Calculated properties

According to SOGGA, a neutral N$_\text{i}$ center in orthorhombic Ta$_{3}$MoS$_{6}$Se$_{2}$ in Imm2 (supercell of 24 atoms) has a density of states within about 0.4 eV of the Fermi energy of 0.363 states/eV per atom.

According to DFT (r2SCAN), a neutral v$_\text{Si}$ center (next to 3 Zn) in hexagonal La$_{2}$AuZnSi$_{2}$ in P-6m2 (supercell of 24 atoms) has a density of states within about 0.4 eV of the Fermi energy of 0.685 states/eV per atom.

At the LAK level, a neutral B$_\text{i}$ center in cubic RhPd$_{7}$ in Fm-3m (supercell of 32 atoms) shows a density of states within about 0.4 eV of the Fermi energy of 1.460 states/eV per atom.

At the SCAN+rVV10 level, tetragonal ordered In$_{0.8}$Ga$_{0.2}$As in I4/m shows a density of states within about 0.4 eV of the Fermi energy of 0.490 states/eV per atom.

At the v2-sregTM level, Pt5PdZn2 in Pbam shows a density of states within about 0.4 eV of the Fermi energy of 0.793 states/eV per atom.

At the DFT-PBEsol level, WRh3 in P63/mmc shows a density of states within about 0.4 eV of the Fermi energy of 0.697 states/eV per atom.

At the r²SCAN+SOC level, tetragonal Au$_{5}$InGe in P4/mmm shows a density of states within about 0.4 eV of the Fermi energy of 0.314 states/eV per atom.

According to hybrid DFT (HSE06), tetragonal LaPd$_{2}$Al$_{2}$ in P4/nmm has a density of states within about 0.4 eV of the Fermi energy of 0.576 states/eV per atom.

According to hybrid DFT (HSE06), Al substituting for B in AlB2-type NbB2 in P6/mmm (12.5% Al) has a density of states within about 0.4 eV of the Fermi energy of 0.284 states/eV per atom.

At the DFT (LDA) level, Cu3SnO4 in I4mm shows a density of states within about 0.4 eV of the Fermi energy of 0.560 states/eV per atom and a maximum local spin moment of 0.000 μ_B.

At the MS-PBEl level, monoclinic Ni$_{5}$Cu$_{6}$ in C2/m shows a density of states within about 0.4 eV of the Fermi energy of 1.132 states/eV per atom.

According to DFT-PBEsol, a Si$_\text{Ga}$ center (9-fold site) in trigonal Mg$_{2}$Ga in P31c (1 out of 18) (remark: doubtful: the cells may differ in a second way, such as a distortion that only some of them made, so their differences needn't come from the stated change) has a density of states within about 0.4 eV of the Fermi energy of 0.333 states/eV per atom.

According to DFT (LDA), a neutral H interstitial in Ti2Pt2Pd in P4/mbm (30-atom cell) has a density of states within about 0.4 eV of the Fermi energy of 0.773 states/eV per atom.

At the r²SCAN+rVV10 level, monoclinic HfSi$_{2}$ in C2/c shows a density of states within about 0.4 eV of the Fermi energy of 0.238 states/eV per atom.

At the DFT-PBEsol level, a neutral Bi vacancy in BaCuBiAs in P4/nmm (32-atom cell) shows a density of states within about 0.4 eV of the Fermi energy of 0.575 states/eV per atom.

At the DFT-PBEsol level, orthorhombic K$_{3}$Ag$_{2}$F$_{7}$ in Ccce shows a density of states within about 0.4 eV of the Fermi energy of 0.254 states/eV per atom.